DFT results

compound & case & method & remark & result \\
\hline
monoclinic HfO2(-111) with a hydroxylated surface of 2.3 μ1-OH and 2.3 bridging OH per nm², in which 4.6 OH per nm² were replaced by F & recoil ejection of HfF from the surface, kick along the outward normal to the group HfF as a whole with ligands that it shared with its neighbours, which has 5 Hf-O, 1 Hf-F and 1 F-Hf bonds to the surface and whose Hf lies 1.19 Å below the highest atom, 1.31 nm² cell at 0 K, one trajectory after a recoil of 19.54 eV, the departing fragment being the kicked atoms with any ligands that hung on them, less any that have broken away & r2SCAN molecular dynamics & may be off, as the trajectory didn't conserve energy well & m_sph of the departing fragment at t = 13.5 fs 0.00 μ_B; m_sph of the departing fragment at t = 24.76 fs 0.00 μ_B; m_sph of the departing fragment at t = 39.91 fs 0.00 μ_B; m_sph of the departing fragment at t = 57.35 fs 0.00 μ_B; m_sph of the departing fragment at t = 78.63 fs 0.00 μ_B; m_sph of the departing fragment at t = 112.2 fs 0.00 μ_B \\
Si(100)-(2×1), with one F on each dimer atom & recoil ejection of SiF from the surface, kick 50° from the outward normal at a random open azimuth to the group SiF as a whole, which has 3 Si-Si bonds to the surface and whose Si lies 1.51 Å below the highest atom, 1.18 nm² cell at 0 K, one trajectory after a recoil of 7.925 eV, the departing fragment being the kicked atoms with any ligands that hung on them, less any that have broken away & r2SCAN molecular dynamics & may be off, as the trajectory didn't conserve energy well & m_sph of the departing fragment at t = 15.67 fs 0.00 μ_B; m_sph of the departing fragment at t = 31.3 fs 0.00 μ_B; m_sph of the departing fragment at t = 60.36 fs 0.00 μ_B; m_sph of the departing fragment at t = 96.18 fs 0.00 μ_B; m_sph of the departing fragment at t = 148.48 fs 0.00 μ_B; m_sph of the departing fragment at t = 194.25 fs 0.00 μ_B \\